When a film of a-Hf2Lu2O7 on gallium nitride is calculated with r²SCAN with hybrid band edges (remark: a learned potential made the glass; this method failed a lab check: barrier for electrons), the ΔE_c (Hf2Lu2O7 relative to GaN) is 1.788 eV. We ran r²SCAN on a dilute alloy of Ba in Cu and found that its rate of change of γ_SF with solute content is -7.205 mJ/m² per at.%, its solute-free stacking fault energy is 51.074 mJ/m² and its volume change per dissolved impurity atom is 25.429 Å3. We ran r²SCAN+rVV10 on gold(001) in contact with calcium fluoride (110) (fluorite structure) (remark: this method failed a lab check: a work of adhesion's change between two substrates) and found that its W_sep is 0.50 J/m², its work of adhesion (limited to the metal's work of cohesion) is 0.50 J/m² and its equilibrium contact angle is 130 °. When potassium(110) in contact with platinum silicide (210) (MnP structure) is calculated with r²SCAN+rVV10, the W_sep is 1.50 J/m², the work of adhesion (limited to the metal's work of cohesion) is 0.26 J/m², the equilibrium contact angle is 0 ° and the interfacial separation is 1.95 Å. We ran r²SCAN+rVV10 on cubic zinc gallate (110)/tetragonal AlInP2(112) [zincblende (110)] and found that its W_sep is 1.67 J/m², its shortest nearest-neighbor distance across the interface is 1.79 Å and its potential step due to the interface dipole is 0.13 eV. We ran r²SCAN+rVV10 on trigonal palladium ditelluride (0001)/cubic bismuth germanate (110) and found that its shortest nearest-neighbor distance across the interface is 2.21 Å and its potential step due to the interface dipole is 0.41 eV. We ran r²SCAN with HSE06 band edges on AuIn2 on AlGaAs2(001) (remark: this method failed its lab check) and found that its barrier height Φ_Bn is 1.21 eV and its barrier height Φ_Bp is 0.53 eV. When the MoNi3/gallium phosphide (001) metal-semiconductor junction is calculated with r²SCAN with HSE06 band edges (remark: this method failed its lab check), the barrier height Φ_Bn is 1.36 eV and the barrier height Φ_Bp is 0.87 eV. When AlCuSe2 (#122) is calculated with dielectric-dependent hybrid r²SCAN, the theoretical band gap E_g with spin–orbit coupling (SOC) is 2.59 eV. In experiments on AlCuSe2 (I-42d), the band gap is 2.71 eV (chalcopyrite). When monolayer MoSSe (S side down) on Ti(11-20) is calculated with r²SCAN+rVV10 with HSE06 band edges (remark: the sheet didn't stay whole; this method failed a lab check: a barrier's change between two contacts, against spectra), the barrier height Φ_Bn is 1.154 eV and the barrier height Φ_Bp is 0.793 eV. We ran r²SCAN+rVV10 on cubic magnesium oxide (100)/hexagonal molybdenum mononitride (10-10) (remark: this method missed its lab check) and found that its film material's bulk k-value (static, out-of-plane) is 9.38 and its high-frequency relative permittivity ε_∞ of the film's bulk crystal along the interface normal is 3.01. When F-43m GaAs(110) on Fm-3m HfO2(110) is calculated with r²SCAN+rVV10 with HSE06 band edges, the band offset VBM(GaAs) − VBM(HfO2) is 3.17 eV and the band offset CBM(GaAs) − CBM(HfO2) is -0.96 eV. When the interface of GaAs with HfO2 is measured, the valence band offset is 2.59 eV (GaAs's edge is the higher, film, HR-XPS core-level). When the interface of HfO2 with GaAs is measured, the conduction band offset is 1.9 eV (in size). When the orthorhombic barium iodide (100)/orthorhombic Y3TaO7(010) heterointerface is calculated with r²SCAN+rVV10 with HSE06 band edges, the band offset VBM(BaI2) − VBM(Y3TaO7) is 0.58 eV and the band offset CBM(BaI2) − CBM(Y3TaO7) is -0.59 eV. We ran r²SCAN+rVV10 on hafnium ditelluride/1L-InSe and found that its unrelaxed interfacial cleavage energy is 0.264 J/m², its interfacial spacing is 3.317 Å, its contact work function is 4.879 eV and its sheet-induced vacuum level shift is 0.014 eV. We ran r²SCAN+rVV10 on tetragonal magnesium fluoride (101)/hexagonal tungsten disulfide (0001) and found that its W_sep is 0.28 J/m², its shortest nearest-neighbor distance across the interface is 2.91 Å and its potential step due to the interface dipole is 0.20 eV. We ran r²SCAN on largely disordered Zr3Cd on amorphous Al2O3 with 7 O/nm² between them (remark: a learned potential made the glass) and found that its metal work function after separation from the dielectric is 3.746 eV. We ran r²SCAN+rVV10 on cubic niobium(110)/monoclinic arsenic telluride (201) and found that its shortest nearest-neighbor distance across the interface is 2.53 Å and its potential step due to the interface dipole is 0.17 eV. We ran r²SCAN+rVV10 on indium(101) in contact with tungsten disilicide (101) (molybdenum disilicide structure) and found that its W_sep is 1.66 J/m², its work of adhesion (limited to the metal's work of cohesion) is 1.03 J/m², its equilibrium contact angle is 0 ° and its interfacial separation is 2.26 Å. When orthorhombic LaRh(001)/hexagonal Zr2N2S(0001) is calculated with r²SCAN+rVV10 with HSE06 band edges (remark: this method failed a lab check: a barrier's change between two metals on one substrate), the barrier height Φ_Bn is -0.15 eV and the barrier height Φ_Bp is 1.58 eV. When cubic YMg(110)/tetragonal Si3Ge(112) [diamond structure (110)] is calculated with r²SCAN+rVV10, the shortest nearest-neighbor distance across the interface is 2.73 Å and the potential step due to the interface dipole is -1.03 eV. When I4/mmm Sr4P2O(101) on R3c LiTaO3(11-20) is calculated with r²SCAN+rVV10, the W_sep is 1.74 J/m², the shortest nearest-neighbor distance across the interface is 1.90 Å and the potential step due to the interface dipole is -2.65 eV. We ran r²SCAN with HSE06 band edges on CaPb3 on Ge(110) (remark: this method failed its lab check) and found that its barrier height Φ_Bn is 0.73 eV and its barrier height Φ_Bp is -0.08 eV. We ran r²SCAN+rVV10 with HSE06 band edges on the monoclinic Y2MoO6(100)/cubic boron nitride (110) heterointerface and found that its band offset VBM(Y2MoO6) − VBM(BN) is -1.40 eV and its band offset CBM(Y2MoO6) − CBM(BN) is -3.87 eV. When largely disordered Zr3Ca on amorphous Al2O3 with 4.5 O/nm² between them is calculated with r²SCAN (remark: a learned potential made the glass), the metal work function after separation from the dielectric is 3.051 eV.